First-principles data

r2SCAN+rVV10 run on polar o-phase (Pca21) Hf₀.₅Zr₀.₅O₂ (010) film with 7 layers of metal ions and vacuum on both sides, [001] polar axis, Hf and Zr on alternating atomic planes, pristine surfaces (remark: not checked against measurements) finished: mean cation–O bond length for 2-coordinate O on the higher-vacuum-level side = 2.04 Å, mean QTAIM charge of O coordinated by 2 cations at the surface with the higher vacuum level = -1.27 e, mean cation–O bond length for 3-coordinate O on the higher-vacuum-level side = 2.11 Å, mean QTAIM charge of O coordinated by 3 cations at the surface with the higher vacuum level = -1.33 e
r2SCAN+rVV10 run on vacuum-separated ZrO₂ (010) slab containing 5 cation planes and constructed from the nonpolar orthorhombic structure (space group Pbcn), indices based on a 5.0 × 5.6 × 5.2 Å unit cell, bare surfaces (remark: not checked against measurements; the Pbcn crystal isn't quite a minimum; it may have no barrier to the lower form; only metastable) finished: mean d(M–O_2c) on the lower-E_vac face = 2.01 Å, mean Bader charge on O atoms coordinated by 2 cations on the lower-vacuum-level face = -1.27 e, mean d(M–O_3c) on the lower-E_vac face = 2.05 Å, mean Bader charge on O atoms coordinated by 3 cations on the lower-vacuum-level face = -1.29 e